P2O5-SiO2 glass with an atomic ratio Si:P of 8:1 (model composition Si32P4O74), reaction P=O + HCl → P(Cl)-OH of one molecule with one P=O bond, d(P=O) = 1.45 Å, bond selected for a low-lying TS and product, attacked P 4-fold coordinated by O, double-bonded O 1-fold coordinated by P
functional: r2SCAN on r2SCAN+rVV10 geometries
remark: not checked against measurements; the glass is a bond-switching model
pre-reaction complex (PRC) formation energy from the free gas molecule and the empty glass host: 1.13 eV

GeS2 (amorphous), reaction S-S + CH3OH → S-OCH3 + H-S of one molecule with one S-S bond, one bond chosen as typical (2.05 Å), attacked S coordinated by 1 S and 1 Ge, leaving S by 1 S and 1 Ge, angle to the bond 101°
functional: PBE0-D3(BJ) on r2SCAN+rVV10 geometries
remark: not checked against measurements; a learned potential made the glass
pre-reaction complex (PRC) formation energy from the free gas molecule and the empty glass host: -0.27 eV